In3HfO6 (R-3) was studied in DFT (r2SCAN), where its bulk modulus equals 150 GPa. AgTa3O8 (Ibam) was studied in DFT (r2SCAN), where its bulk modulus equals 219 GPa. Within DFT (r2SCAN), TiReSi (P-62m) is found to have a bulk modulus of 238 GPa. Within r²SCAN+rVV10, Li2Sr2Zn (C2/c) is found to have a bulk modulus of 18 GPa. Within r²SCAN+rVV10, MgHg4Te5 (I-4m2) is found to have a bulk modulus of 42 GPa. Within DFT (r2SCAN), Cu23Sn6 (Fm-3m) is found to have a bulk modulus of 107 GPa. CaV2O4 (Pnma) was studied in DFT (r2SCAN), where its bulk modulus equals 184 GPa. Within DFT (r2SCAN), CoRu3 (Cmmm) is found to have a bulk modulus of 277 GPa.